Calculated properties

orthorhombic Bi1 La3 O4 Se3 [Amm2] was studied in r²SCAN, where its La 5d orbital occupancy per atom equals 1.3, its band center ε_5d − E_VBM of occupied La states equals -3.28 eV, its La 4f orbital occupancy per atom equals 0.2, its band center ε_4f − E_VBM of occupied La states equals -2.51 eV, its Bi 6s orbital occupancy per atom equals 1.8 and its band center ε_6s − E_VBM of occupied Bi states equals -9.43 eV. triclinic Ag4 Ni1 O6 Te1 [P-1] was studied in r²SCAN+U, where its Ag 4d orbital occupancy per atom equals 9.8, its band center ε_4d − E_VBM of occupied Ag states equals -2.91 eV, its Ni 3d orbital occupancy per atom equals 8.2, its band center ε_3d − E_VBM of occupied Ni states equals -2.95 eV, its Te 5s orbital occupancy per atom equals 0.7 and its band center ε_5s − E_VBM of occupied Te states equals -10.52 eV. Within r²SCAN, orthorhombic Mo1 Nb1 W14 [Cmmm] is found to have a Nb 4d orbital occupancy per atom of 4.3, an occupied Nb 4d band centre relative to EF of -2.81 eV, a W 5d orbital occupancy per atom of 4.9, an occupied W 5d band centre relative to EF of -3.11 eV, a Mo 4d orbital occupancy per atom of 5.2 and an occupied Mo 4d band centre relative to EF of -3.00 eV. Within r²SCAN, trigonal Al4 Ga1 Zn7 [P-3m1] is found to have a Zn 3d orbital occupancy per atom of 10, an occupied Zn 3d band centre relative to EF of -7.95 eV, a Ga 4s orbital occupancy per atom of 1.3, an occupied Ga 4s band centre relative to EF of -6.04 eV, a Ga 4p orbital occupancy per atom of 2.5 and an occupied Ga 4p band centre relative to EF of -4.56 eV.